formula; space group; system; theory; remark; result
ZrCl (zirconium(I) chloride); P-3m1; two-dimensional crystal, 2 layers; HSE06+D3(BJ); -; mean density of states in a window of roughly ±0.2 eV centred on E_F 0.486 states/eV per atom
Rb4Hg2O (rubidium mercury oxide); C2/m; (110) facet, 12.4 Å film; vdW-DF3-opt2; -; mean density of states in a window of roughly ±0.2 eV centred on E_F 0.465 states/eV per atom
La-Sc-Ni-Ga compound LaScNi2Ga2; P-3m1; (10-10) facet, 14.7 Å film; hybrid DFT (HSE06); doubtful: the cells may differ in a second way, such as a distortion that only some of them made, so their differences needn't come from the stated change; mean density of states in a window of roughly ±0.2 eV centred on E_F 0.540 states/eV per atom
Hf-Zr-Ru compound Hf5ZrRu6; Cmmm; (010) facet, 20.5 Å film; DFT (r2SCAN); -; mean density of states in a window of roughly ±0.2 eV centred on E_F 0.380 states/eV per atom
Sr-Au-Zn-Sn compound SrAu2ZnSn; I-4m2; (100) facet, 8.8 Å film; HISS; -; mean density of states in a window of roughly ±0.2 eV centred on E_F 0.332 states/eV per atom
ordered Hf1.5Zr0.5Rh; P4/mmm; -; DFT (r2SCAN); -; mean density of states in a window of roughly ±0.2 eV centred on E_F 0.726 states/eV per atom
Y-Au-Sn compound Y6Au5Sn; Cmmm; (010) facet, 7.6 Å film; vdW-DF2; -; mean density of states in a window of roughly ±0.2 eV centred on E_F 0.828 states/eV per atom
CoNi5Zn6; Cmmm; (010) surface, 5.8 Å film; SOGGA; -; mean density of states in a window of roughly ±0.2 eV centred on E_F 0.569 states/eV per atom
Mg-Rh-Pd compound Mg6Rh2Pd; P-3m1; (10-10) facet, 7.8 Å film; DFT-LDA; -; mean density of states in a window of roughly ±0.2 eV centred on E_F 0.420 states/eV per atom
CaMnNiP2 (calcium manganese nickel phosphide); I-4m2; -; DFT (PBEsol); -; "mean density of states in a window of roughly ±0.2 eV centred on E_F 0.612 states/eV per atom; G_Hill 77.29 GPa; E_VRH 183.9 GPa; single-crystal elastic constant C11 261.5 GPa; single-crystal elastic constant C12 80.38 GPa; single-crystal elastic constant C13 65.42 GPa"
L12 InNi3 (311); -; 4.4 Å film; DFT (r2SCAN); -; "mean density of states in a window of roughly ±0.2 eV centred on E_F 1.044 states/eV per atom; spin polarization ratio near the Fermi energy -51.80 %; largest local spin magnetic moment μ_spin 0.737 μB"
Ni-Au-In compound NiAuIn4; P4/mmm; (101) facet, 7.3 Å film; hybrid DFT (HSE06); -; mean density of states in a window of roughly ±0.2 eV centred on E_F 0.434 states/eV per atom
Ba3Au2Ge4 (barium gold germanide); -; film with its surfaces parallel to the (001) planes, about 9 Å thick (on the ordered crystal's own axes), with Sr for the outermost Ba; rev-vdW-DF2; -; mean density of states in a window of roughly ±0.2 eV centred on E_F 0.622 states/eV per atom
Ta-Pt compound TaPt; P4/nmm; (110) facet, 9.4 Å film; DFT-LDA; -; mean density of states in a window of roughly ±0.2 eV centred on E_F 0.778 states/eV per atom
SrMgAu2Ge2; P-3m1; (11-20) surface, 11.1 Å film; DFT (r2SCAN); doubtful; mean density of states in a window of roughly ±0.2 eV centred on E_F 0.428 states/eV per atom
Fe-Co-Pt compound Fe5CoPt4; Pmmm; (110) facet, 4.3 Å film; DFT (PBEsol); -; "mean density of states in a window of roughly ±0.2 eV centred on E_F 0.931 states/eV per atom; spin polarization ratio near the Fermi energy -66.56 %; largest local spin magnetic moment μ_spin 3.177 μB"